Computed values

- BeHgZn2Se4 (space group R3m, No. 160), under uniaxial strain of +2% in the [0001] direction: r2SCAN hole eff. mass (directional harmonic avg.) 0.300 m₀, E_strained − E_unstrained 3.043 meV/atom, uniaxial tensile stress (negative in compression) 2.148 GPa
- TaRuAgO6 (space group P312, No. 149): PBEsol cell volume per atom 12.0 Å³ per atom
- TiOsFeAl (space group F-43m, No. 216), (001) plane strained biaxially by +1.2%: r2SCAN net spin moment 0.24 μ_B/atom
- Cu4AlInS6 (space group Cm, No. 8), under uniaxial strain of +1% in the [001] direction: CHGNet 0.3.0 (machine-learned potential) E_strained − E_unstrained 0.230 meV/atom, uniaxial tensile stress (negative in compression) 0.405 GPa